Calculated properties

* hexagonal Na3Bi [P63/mmc], (0001) surface, 19.2 Å film: DFT-r2SCAN (remark: doubtful) shortest interatomic distance d_min 3.109 angstrom
* Sc₂AlN₃ [P2₁/m]: PBEsol0 theoretical largest gap near E_F 2.167 eV, theoretical HOMO-LUMO gap 2.167 eV
* HfTiN(1 0 0) surface [Cmmm], t_film = 7.0 Å: revPBE (remark: doubtful: it includes the strain energy of another functional's geometry) surface energy 2.1 J/m^2
* GeSi₂ [Cm]: DFT-PBE unit-cell parameter a 20.35 angstrom, unit-cell parameter b 3.919 angstrom, cell parameter along the c axis 6.471 angstrom, lattice angle β of the conventional cell 90.00 deg
* BiCuSeO [P4/nmm], neutral Bi vacancy, 32-atom cell, from the pure elements: DFT-PBE defect formation enthalpy ΔH_f 1.0 eV
* TiRh [P6̄m2]: WC (remark: doubtful: it includes the strain energy of another functional's geometry) formation energy -0.5 eV per atom [experimental value: TiRh (phase not stated): formation enthalpy = -143 kJ/mol (calorimetry at 1400 K, high-temperature mixing calorimetry)]
* TiSTe, neutral Ti vacancy in a sheet, under +3% of biaxial strain in its plane, 36-atom cell: AM05 (remark: doubtful) E_vac − E_CBM 5.1 eV
* PdAu [P6̄m2]: EAM (force field) atomic volume 16 Å³ per atom
* Pb₂WO₅ [C2/m]: DFT-PBEsol (remark: doubtful: it includes the strain energy of another functional's geometry) formation energy -1.7 eV per atom
* RuTi(1 1 0) surface [Pm3̄m], t_film = 10.7 Å: SevenNet-0 (machine-learned potential) surface energy 1.7 J/m^2
* In₅P₂As₃(112̄0) surface [R3m], t_film = 8.6 Å: DFT-PBE ionization potential (IP) 5.0 eV
* MoSiC₂(112̄0) surface [P3m1], t_film = 9.4 Å: DFT-r2SCAN electronic density of states near the Fermi level (within about 0.2 eV) 0.345 states/eV per atom
* NaInSeTe(1 0 0) surface [C2/m], t_film = 4.0 Å: DFT-PBEsol E_vac − E_CBM 3.7 eV
* Mn₃BiO₈ [R3̄m]: DFT-PBE largest atomic spin magnetic moment 2.653 μ_B
* Zr₃WRu₂Si₃(0 1 0) surface [Amm2], t_film = 5.9 Å: DFT-r2SCAN electronic density of states near the Fermi level (within about 0.2 eV) 0.866 states/eV per atom
* GeSi₂O₆ [C2]: DFT-PBEsol unit-cell parameter a 8.659 angstrom, unit-cell parameter b 4.922 angstrom, cell parameter along the c axis 5.505 angstrom
* In₂Ga₂SbP₃ [Fmm2]: DFT-PBE (remark: doubtful: it includes the strain energy of another functional's geometry) formation energy -0.2 eV per atom
* Be₃CdS₃Se(112̄0) surface [R3m], t_film = 7.2 Å: DFT-r2SCAN ionization potential (IP) 5.9 eV
* Ga₂AlP₂As [P3m1]: DFT-PBE (remark: without LO-TO splitting) highest Γ-point phonon frequency 419 cm-1
* BaPtSi, (001) slab, film thickness ~10 Å, plane indexed on the ordered lattice, Ag replacing the outermost Pt atoms: DFT (LDA) electronic density of states near the Fermi level (within about 0.2 eV) 0.461 states/eV per atom
* Li₃YBi₂(101̄0) surface [P3̄m1], t_film = 4.0 Å: DFT-PBE E_vac − E_F 3.4 eV
* HfTiN2 [P4/nmm], (100) surface, 4.7 Å film: SCAN E_vac − E_F 3.5 eV
* Ta₂NbN₃ [P6̄]: DFT-PBEsol electronic density of states near the Fermi level (within about 0.4 eV) 0.127 states/eV per atom
* B20 NiSi: DFT-PBE (remark: doubtful: it includes the strain energy of another functional's geometry) formation energy -0.4 eV per atom [experimental value: NiSi (Pnma): formation enthalpy = -85.772 kJ/mol]
* Ga₄AsPSb₂ [Pm]: PW91 theoretical VBM–CBM gap 0.0 eV
* Sn [P63/mmc], (0001) surface, 7.5 Å film, hydrogen-capped: DFT-r2SCAN ionization potential (IP) 4.8 eV
* LaRu₂Si₂ [I4/mmm]: DFT-r2SCAN electronic density of states near the Fermi level (within about 0.4 eV) 0.432 states/eV per atom
* AuCuAl4 [I422], (100) surface, 6.2 Å film: DFT-PBEsol surface energy 1.3 J/m^2
* WMo₃N₂(1 0 0) surface [Imm2], t_film = 6.3 Å: DFT-PBE E_vac − E_F 3.6 eV
* ScSbSeTe₂, neutral Sb_Sc center in a sheet, relative to the pure elements, supercell of 35 atoms: SevenNet-l3i5 (machine-learned potential) defect formation enthalpy ΔH_f 2.6 eV
* GaSn [I4̄m2]: DFT-PBE unit-cell parameter a 5.537 angstrom, cell parameter along the c axis 3.129 angstrom
* orthorhombic NiGe(1 0 0) surface, t_film = 5.3 Å: DFT-PBEsol nearest-neighbor distance averaged over all atoms 2.328 angstrom, film thickness (nucleus to nucleus) 4.751 angstrom, shortest interatomic distance d_min 2.294 angstrom